formula  symmetry  functional  RI  birefringence
LiMgN  P4/nmm  r2SCAN, of the electrons alone, at long wavelengths  2.254  0.049
BaAl2TeBr6  P1  r2SCAN, of the electrons alone, at long wavelengths  1.811  0.056
Cs12Zr6AsF33  P1  r2SCAN, of the electrons alone, at long wavelengths  1.604  0.168
Lu4Nb2O11  R32  r2SCAN, of the electrons alone, at long wavelengths  1.976  0.044
LiRaF3  P63/mmc  r2SCAN, of the electrons alone, at long wavelengths  1.593  0.004
YB3O6  P-6c2  r2SCAN, of the electrons alone, at long wavelengths  1.499  0.019
KVOF4  Pna21  r2SCAN, of the electrons alone, at long wavelengths  1.507  0.028
Sr2LuSbO6  R-3  r2SCAN, of the electrons alone, at long wavelengths  1.940  0.024